amorphous InGaZnO4 quenched at 270 K/ps, O atom (bonded to 2 Ga and 1 Zn; to 3 Ga and 1 Zn without the defect; 2.01 Å from the defect) at an O vacancy (charge +2; the missing O was bonded to 1 In, 1 Ga and 2 Zn; nearest metals Ga at 2.2 Å, In at 2.4 Å, Zn at 2.7 Å, Zn at 2.9 Å and Ga at 3.3 Å)
functional: HSE06 on r2SCAN geometries
remark: such values missed their lab check; a learned potential made the glass
¹⁷O NMR quadrupolar coupling parameter C_Q: 5.05 MHz